Computed values

HSE06 on r²SCAN geometries run on amorphous In-Ga-Zn oxide (In:Ga:Zn = 2:1:2), O atom (bonded to 2 In, 1 Ga and 1 Zn; 2.62 Å from the defect) at interstitial H (charge -1; as H on metal; nearest metals Zn at 1.7 Å, Zn at 1.8 Å, In at 3.0 Å, Ga at 3.0 Å and In at 3.2 Å) (remark: such values missed their lab check; a learned potential made the glass; usually not the lowest form at this charge) finished: ¹⁷O quadrupolar coupling constant C_Q = 3.89 MHz
DFT-PBEsol run on Ti replacing Si at the Σ = 9 (221)[1-10] symmetrical tilt grain boundary in C1 (fluorite) CoSi2, with 0.79 solute atoms per square nanometre (remark: not checked against measurements) finished: ΔE_seg, most stable site, referenced to the like site in bulk CoSi2 (negative for binding) = -1.39 eV
DFT-r2SCAN run on amorphous mixed oxide of indium, gallium and zinc in the atomic proportions 2:3:1, O atom (of a hydroxyl; neighbours Zn at 2.18 Å (which has 6 O), In at 2.20 Å (3 O), In at 2.28 Å (6 O); H at 1.001 Å; 1.0 Å from the defect) at interstitial H (charge -1; as a hydroxyl; nearest metals Zn at 2.2 Å, In at 2.4 Å, In at 2.6 Å, In at 2.8 Å and Ga at 3.3 Å) (remark: such values missed their lab check; a learned potential made the glass; metals trap two of the electrons, and in HSE06 such forms are almost never as stable as charge +1) finished: ¹⁷O quadrupolar coupling constant C_Q = -4.08 MHz, ηQ = 0.75
DFT-PBEsol run on (101)-oriented alpha-cristobalite SiO2 with 4.9 Q3 Si-OH surface sites per nm², band of the antisymmetric Si-O stretch of O bonded to two Si (one mode per cell) at the reacting site after the step O-H* + SiMe3(NMe2) → O-SiMe3* + HNMe2, cell area 1.6 nm² (remark: not checked against measurements; the product may have lower forms) finished: out-of-plane IR intensity per cell = 310 km/mol